Simulation summary

Within DFT (PBEsol), V6CN5 [P-3m1] is found to have a formation energy of -1.07 eV atom⁻¹.
AuCs2F [R-3m] was studied in DFT (PBEsol), where its formation energy equals -1.36 eV atom⁻¹.
ordered Ba0.5Ca0.5As6 [Pm] was studied in DFT (PBEsol), where its formation energy equals -0.19 eV atom⁻¹.
Within DFT (LDA), ordered ZrSe0.75S1.25 [Cm] (remark: doubtful: it includes the strain energy of another functional's geometry) is found to have a formation energy of -1.60 eV atom⁻¹.
Within optB88-vdW, Cd2PtAg [Pmmm] is found to have a formation energy of -0.19 eV atom⁻¹.
Within r2SCAN+SOC, Ga4Mo2TiHf5 [Cm] is found to have a formation energy of -0.44 eV atom⁻¹.
ordered In0.8Ga0.2Sb [Imm2] was studied in DFT (r2SCAN), where its formation energy equals -0.23 eV atom⁻¹.
Within PET-OMAD-S (machine-learned potential), HfTi2CN2 [Imm2] is found to have a formation energy of -1.65 eV atom⁻¹.
ordered Mg0.25Cd0.75S [C2/m] was studied in DFT (r2SCAN), where its formation energy equals -0.97 eV atom⁻¹.
Within RPA@r2SCAN, RuRh2Pt [I-4m2] is found to have a formation energy of 0.00 eV atom⁻¹.
Within RPA@r2SCAN, HgPbSnO2Cl2 [Cm] is found to have a formation energy of -1.10 eV atom⁻¹.
Within DFT (r2SCAN), PbSi4C5 [I-4] is found to have a formation energy of 0.04 eV atom⁻¹.